HSE gives the silicon-silicon pair (Si_Al–Si_Al) in alpha-aluminum oxide (in its lowest form at each charge) (remark: the pair may not be bound; not checked against measurements) a ΔE_form at ε_vol = -1.5% (hydrostatic), q = +2, EF at VBM of -102 meV, a ΔE_form at ε_vol = +1.5% (hydrostatic), q = +2, EF at VBM of 99 meV, a formation energy at -2% (001) biaxial strain relative to the unstrained crystal, charge state +2, Fermi level at the valence band maximum of -122 meV, a formation energy at +2% (001) biaxial strain relative to the unstrained crystal, charge state +2, Fermi level at the valence band maximum of 546 meV, a ΔE_form (-1% strain, uniaxial stress ∥ [100], q = +2, EF at VBM, most stable orientation) of -22 meV and a ΔE_form (+1% strain, uniaxial stress ∥ [100], q = +2, EF at VBM, most stable orientation) of 96 meV. rev-vdW-DF2 gives an ordered monolayer of the phosphonic acid C10H6F17O3P (R-PO(OH)2 → RPO3* + H2, R = 1H,1H,2H,2H-perfluorodecyl) on uncoated NiAl(110) substrate (2.47 molecules per nm², 2 per cell) (remark: this kind of calculation missed its lab check; such tilts were far too large) an average cant angle of the tails, measured from the surface normal of 51.5 deg.